DFT results

Task: estimate the r²SCAN+rVV10 result for Cs2CmCl8 [C2/m].
Answer: Cm spin moment magnitude (with SOC) 6.12 μB and total m_s (with SOC) 5.86 μB per formula unit

Task: estimate the r²SCAN+rVV10 result for Rb3GdBr2Cl4 [C2].
Answer: ⟨V_Bader⟩(Rb) 28.6 Å3, ⟨V_Bader⟩(Gd) 16.6 Å3, ⟨V_Bader⟩(Br) 43.9 Å3 and ⟨V_Bader⟩(Cl) 36.3 Å3

Q: What does r2SCAN give for Zr3RuAl3Si2 [P-62m]?
A: The total magnetic moment per atom is 0.0 Bohr magnetons per atom.

Q: What does r2SCAN give for Ni2Pt7 [P-31m]?
A: The V/N is 15 Å3/atom.

Q: What does r²SCAN+rVV10 shifted to the HSE06 gap give for AlTaS4 [P2/m]?
A: The refractive index in the long-wavelength limit is 3.47, the high-frequency relative permittivity is 12.0, the index of refraction n for 589 nm light is 3.51, the optical anisotropy Δn in the long-wavelength limit is 1.334, the Δn at 589 nm is 1.278 and the E_onset (direct absorption, α = 1/μm) is 0.73 eV.

Task: estimate the r2SCAN result for Pd7InSb2As2 [I4/mmm].
Answer: number of electrons in occupied 5s states per Sb atom 1.8, DOS-weighted average of E − E_F over occupied Sb 5s states -9.20 eV, number of electrons in occupied 5p states per Sb atom 3.1, DOS-weighted average of E − E_F over occupied Sb 5p states -3.18 eV, number of electrons in occupied 4s states per As atom 1.7 and DOS-weighted average of E − E_F over occupied As 4s states -11.36 eV

Task: estimate the r2SCAN result for Ba2MgPtO6 [Fm-3m].
Answer: average partial charge on barium by Bader partitioning 1.59 e, average partial charge on magnesium by Bader partitioning 1.77 e, average partial charge on platinum by Bader partitioning 1.94 e and average partial charge on oxygen by Bader partitioning -1.15 e

Task: estimate the r2SCAN result for La2Au4Ga3Sb [P-4m2].
Answer: L* 79, color coordinate a* -2, yellowness (b*) 4 and metric chroma C*_ab 4